Relaxed structures from a DFT study of ZrC (Fm-3m); in shear on (110) along [1-10]

They can include metastable forms, forms that only their symmetry keeps from distorting, and reference structures, such as a clean host or a free molecule. Many lattices were held, and may come from another functional.

The crystal (ZrC), relaxed in r2SCAN with its shear strain held at 1.4% and its other strains free:
{"group": "C2/m", "cell": {"a": 4.68, "b": 4.712, "c": 3.332, "beta": 134.59}, "sites": [["C", "2b", 0, 0.5, 0], ["Zr", "2a", 0, 0, 0]]}

The crystal (ZrC), relaxed in r2SCAN with its shear strain held at 3.5% and its other strains free:
{"group": "C2/m", "cell": {"a": 4.635, "b": 4.711, "c": 3.334, "beta": 133.96}, "sites": [["C", "2b", 0, 0.5, 0], ["Zr", "2a", 0, 0, 0]]}

The crystal (ZrC), relaxed in r2SCAN with its shear strain held at 7% and its other strains free:
{"group": "C2/m", "cell": {"a": 4.569, "b": 4.708, "c": 3.341, "beta": 132.85}, "sites": [["C", "2b", 0, 0.5, 0], ["Zr", "2a", 0, 0, 0]]}

The crystal (ZrC), relaxed in r2SCAN with its shear strain held at 10.5% and its other strains free:
{"group": "C2/m", "cell": {"a": 4.513, "b": 4.701, "c": 3.348, "beta": 131.63}, "sites": [["C", "2b", 0, 0.5, 0], ["Zr", "2a", 0, 0, 0]]}

The crystal (ZrC), relaxed in r2SCAN with its shear strain held at 14% and its other strains free:
{"group": "C2/m", "cell": {"a": 4.469, "b": 4.693, "c": 3.36, "beta": 130.36}, "sites": [["C", "2b", 0, 0.5, 0], ["Zr", "2a", 0, 0, 0]]}

The crystal (ZrC), relaxed in r2SCAN with its shear strain held at 17.5% and its other strains free:
{"group": "C2/m", "cell": {"a": 4.435, "b": 4.683, "c": 3.375, "beta": 129.01}, "sites": [["C", "2b", 0, 0.5, 0], ["Zr", "2a", 0, 0, 0]]}

The crystal (ZrC), relaxed in r2SCAN with its shear strain held at 21% and its other strains free:
{"group": "C2/m", "cell": {"a": 4.411, "b": 4.674, "c": 3.392, "beta": 127.62}, "sites": [["C", "2b", 0, 0.5, 0], ["Zr", "2a", 0, 0, 0]]}

The crystal (ZrC), relaxed in r2SCAN with its shear strain held at 24.5% and its other strains free:
{"group": "C2/m", "cell": {"a": 4.393, "b": 4.664, "c": 3.407, "beta": 126.14}, "sites": [["C", "2b", 0, 0.5, 0], ["Zr", "2a", 0, 0, 0]]}

The crystal (ZrC), relaxed in r2SCAN with its shear strain held at 31.5% and its other strains free:
{"group": "C2/m", "cell": {"a": 4.379, "b": 4.644, "c": 3.429, "beta": 122.92}, "sites": [["C", "2b", 0, 0.5, 0], ["Zr", "2a", 0, 0, 0]]}

The crystal (ZrC), relaxed in r2SCAN with its shear strain held at 35% and its other strains free:
{"group": "C2/m", "cell": {"a": 4.38, "b": 4.633, "c": 3.436, "beta": 121.2}, "sites": [["C", "2b", 0, 0.5, 0], ["Zr", "2a", 0, 0, 0]]}

The crystal (ZrC), relaxed in r2SCAN with its shear strain held at 28% and its other strains free:
{"group": "C2/m", "cell": {"a": 4.381, "b": 4.654, "c": 3.417, "beta": 124.55}, "sites": [["C", "2b", 0, 0.5, 0], ["Zr", "2a", 0, 0, 0]]}

The crystal (ZrC), relaxed in PBEsol with its shear strain held at 1.4% and its other strains free:
{"group": "Fmmm", "cell": {"a": 4.639, "b": 4.671, "c": 4.704}, "sites": [["C", "4b", 0, 0, 0.5], ["Zr", "4a", 0, 0, 0]]}

The crystal (ZrC), relaxed in PBEsol with its shear strain held at 3.5% and its other strains free:
{"group": "C2/m", "cell": {"a": 4.594, "b": 4.67, "c": 3.304, "beta": 133.95}, "sites": [["C", "2b", 0, 0.5, 0], ["Zr", "2a", 0, 0, 0]]}

The crystal (ZrC), relaxed in PBEsol with its shear strain held at 7% and its other strains free:
{"group": "C2/m", "cell": {"a": 4.528, "b": 4.667, "c": 3.309, "beta": 132.82}, "sites": [["C", "2b", 0, 0.5, 0], ["Zr", "2a", 0, 0, 0]]}

The crystal (ZrC), relaxed in PBEsol with its shear strain held at 10.5% and its other strains free:
{"group": "C2/m", "cell": {"a": 4.473, "b": 4.662, "c": 3.316, "beta": 131.59}, "sites": [["C", "2b", 0, 0.5, 0], ["Zr", "2a", 0, 0, 0]]}

The crystal (ZrC), relaxed in PBEsol with its shear strain held at 14% and its other strains free:
{"group": "C2/m", "cell": {"a": 4.43, "b": 4.655, "c": 3.326, "beta": 130.28}, "sites": [["C", "2b", 0, 0.5, 0], ["Zr", "2a", 0, 0, 0]]}

The crystal (ZrC), relaxed in PBEsol with its shear strain held at 17.5% and its other strains free:
{"group": "C2/m", "cell": {"a": 4.396, "b": 4.647, "c": 3.337, "beta": 128.87}, "sites": [["C", "2b", 0, 0.5, 0], ["Zr", "2a", 0, 0, 0]]}

The crystal (ZrC), relaxed in PBEsol with its shear strain held at 21% and its other strains free:
{"group": "C2/m", "cell": {"a": 4.371, "b": 4.639, "c": 3.346, "beta": 127.37}, "sites": [["C", "2b", 0, 0.5, 0], ["Zr", "2a", 0, 0, 0]]}

The crystal (ZrC), relaxed in PBEsol with its shear strain held at 24.5% and its other strains free:
{"group": "C2/m", "cell": {"a": 4.355, "b": 4.631, "c": 3.354, "beta": 125.76}, "sites": [["C", "2b", 0, 0.5, 0], ["Zr", "2a", 0, 0, 0]]}

The crystal (ZrC), relaxed in PBEsol with its shear strain held at 31.5% and its other strains free:
{"group": "C2/m", "cell": {"a": 4.345, "b": 4.613, "c": 3.357, "beta": 122.22}, "sites": [["C", "2b", 0, 0.5, 0], ["Zr", "2a", 0, 0, 0]]}

The crystal (ZrC), relaxed in PBEsol with its shear strain held at 28% and its other strains free:
{"group": "C2/m", "cell": {"a": 4.345, "b": 4.623, "c": 3.355, "beta": 124.01}, "sites": [["C", "2b", 0, 0.5, 0], ["Zr", "2a", 0, 0, 0]]}

The crystal (ZrC), relaxed in RPBE with its shear strain held at 1.4% and its other strains free:
{"group": "Fmmm", "cell": {"a": 4.701, "b": 4.733, "c": 4.768}, "sites": [["C", "4b", 0, 0, 0.5], ["Zr", "4a", 0, 0, 0]]}

The crystal (ZrC), relaxed in RPBE with its shear strain held at 3.5% and its other strains free:
{"group": "C2/m", "cell": {"a": 4.656, "b": 4.733, "c": 3.349, "beta": 133.96}, "sites": [["C", "2b", 0, 0.5, 0], ["Zr", "2a", 0, 0, 0]]}

The crystal (ZrC), relaxed in RPBE with its shear strain held at 7% and its other strains free:
{"group": "C2/m", "cell": {"a": 4.59, "b": 4.729, "c": 3.355, "beta": 132.84}, "sites": [["C", "2b", 0, 0.5, 0], ["Zr", "2a", 0, 0, 0]]}

The crystal (ZrC), relaxed in RPBE with its shear strain held at 10.5% and its other strains free:
{"group": "C2/m", "cell": {"a": 4.535, "b": 4.723, "c": 3.365, "beta": 131.65}, "sites": [["C", "2b", 0, 0.5, 0], ["Zr", "2a", 0, 0, 0]]}

The crystal (ZrC), relaxed in RPBE with its shear strain held at 14% and its other strains free:
{"group": "C2/m", "cell": {"a": 4.492, "b": 4.714, "c": 3.379, "beta": 130.38}, "sites": [["C", "2b", 0, 0.5, 0], ["Zr", "2a", 0, 0, 0]]}

The crystal (ZrC), relaxed in RPBE with its shear strain held at 17.5% and its other strains free:
{"group": "C2/m", "cell": {"a": 4.459, "b": 4.704, "c": 3.394, "beta": 129.04}, "sites": [["C", "2b", 0, 0.5, 0], ["Zr", "2a", 0, 0, 0]]}

The crystal (ZrC), relaxed in RPBE with its shear strain held at 21% and its other strains free:
{"group": "C2/m", "cell": {"a": 4.435, "b": 4.694, "c": 3.409, "beta": 127.61}, "sites": [["C", "2b", 0, 0.5, 0], ["Zr", "2a", 0, 0, 0]]}

The crystal (ZrC), relaxed in RPBE with its shear strain held at 24.5% and its other strains free:
{"group": "C2/m", "cell": {"a": 4.419, "b": 4.685, "c": 3.424, "beta": 126.11}, "sites": [["C", "2b", 0, 0.5, 0], ["Zr", "2a", 0, 0, 0]]}

The crystal (ZrC), relaxed in RPBE with its shear strain held at 31.5% and its other strains free:
{"group": "C2/m", "cell": {"a": 4.408, "b": 4.664, "c": 3.448, "beta": 122.89}, "sites": [["C", "2b", 0, 0.5, 0], ["Zr", "2a", 0, 0, 0]]}

The crystal (ZrC), relaxed in RPBE with its shear strain held at 28% and its other strains free:
{"group": "C2/m", "cell": {"a": 4.408, "b": 4.675, "c": 3.435, "beta": 124.52}, "sites": [["C", "2b", 0, 0.5, 0], ["Zr", "2a", 0, 0, 0]]}
